DFT results

| Crystal | Theory | Remark | Energy of the substitutional B above the most stable state of B there [eV] | Energy of the interstitial B above the most stable state of B there [eV] |
|---|---|---|---|---|
| diffusion of boron along the Σ5 (310)[001] symmetrical tilt grain boundary in body-centered cubic tungsten | GGA-PBEsol | the same calculation in r2SCAN missed its lab check | 2.80 | 0.00 |